* a-In–Ga–Zn–O with cation ratio In:Ga:Zn = 1:3:2, In atom (neighbours O at 2.05, 2.11, 2.13 and 2.22 Å; nearest metal Ga at 3.11 Å; 2.06 Å from the defect) at an O vacancy with one H 2.4 Å away (charge 0; as H on metal; the missing O was bonded to 2 In, 1 Ga and 1 Zn; the metals nearest to the vacant site are In at 2.0 Å, In at 2.1 Å, Ga at 2.2 Å, Zn at 2.5 Å and Zn at 3.6 Å): DFT (r2SCAN) (remark: not checked against measurements; a learned potential made the glass; this method's Ga and In couplings were 30 to 70% too small in two measured radicals; the isotropic part lacks core polarization; this form is never the stable one in HSE06) ¹¹⁵In isotropic hyperfine coupling constant 746 MHz, A_min(¹¹⁵In) (hyperfine principal value of smallest magnitude) 720 MHz, middle eigenvalue of the In-115 hyperfine matrix (ordered by magnitude) 721 MHz, largest-magnitude principal value of the ¹¹⁵In hyperfine tensor 797 MHz
* clean GaP(110) surface, recoil ejection of Ga from the surface, kick along the outward normal to the Ga atom, which has 3 Ga-P bonds to the surface and lies 0.60 Å below the highest atom, 1.25 nm² cell at 0 K, one trajectory after a recoil of 7.103 eV: r2SCAN molecular dynamics net potential-energy increase ΔE_p after 13.39 fs 0.82 eV, net potential-energy increase ΔE_p after 24.66 fs 1.86 eV, net potential-energy increase ΔE_p after 40.1 fs 2.92 eV, net potential-energy increase ΔE_p after 54.31 fs 3.38 eV, net potential-energy increase ΔE_p after 72.34 fs 3.83 eV, net potential-energy increase ΔE_p after 91.89 fs 4.38 eV
* bare β-Si3N4(0001), C atom (bonded to H and 2 O, and to N of the surface) of intact adsorbed HCOOH, coverage 0.67 per nm²: r2SCAN+rVV10 (remark: the surface is metastable, as it has a lower form; at best metastable, as a reacted form is lower) bond distance R(C–H) 1.09 Å, shortest C–O bond length 1.37 Å, maximum C–O bond length 1.38 Å, C(adsorbate)-N(surface) bond distance 1.52 Å, perpendicular height above the outermost heavy atom of the adsorbate-free substrate 1.1 Å
* reaction Zr(N(CH3)2)3(Cp)* → Zr(CH3NCH2)(N(CH3)2)2(Cp)* + H* on Al-terminated D023-ZrAl3(110): r2SCAN+rVV10//rev-vdW-DF2 (remark: this method puts whole depositions too far uphill) reaction energy for separately adsorbed reactants and products -0.64 eV